Simulation summary

[r2SCAN+rVV10] otherwise uncovered (001) face of silicon in its 2×1 reconstruction, band of the Ge-H stretch of GeH bonded to three Si (one mode per cell) at the reacting site before the step H* + H* → H2(g) (at the two atoms of one dimer (Si-H and Ge-H)), 2.4 nm² cell: harmonic wavenumber = 2075 cm-1, anharmonic wavenumber (Morse estimate) = 1995 cm-1, harmonic wavenumber with D in place of H = 1477 cm-1
[r2SCAN+rVV10] amorphous SiO2 surface with 2.1 trimethylsiloxy and 2.1 OH groups per nm², band of the antisymmetric Si-O stretch of O bonded to two Si (the 3rd highest in wavenumber of 3 such; one mode per cell), 1.5 nm² cell (remark: such values missed their lab check in r2SCAN+rVV10; one small patch, and a learned potential made the glass): harmonic wavenumber = 1023 cm-1, harmonic wavenumber with D in place of H = 1021 cm-1